Calculated properties

Calculations on TiPt3 on BP (001) with r2SCAN with HSE06 band edges (remark: this method failed its lab check) yield an Ec − EF at the interface of 1.19 eV and an EF − Ev at the interface of 0.76 eV.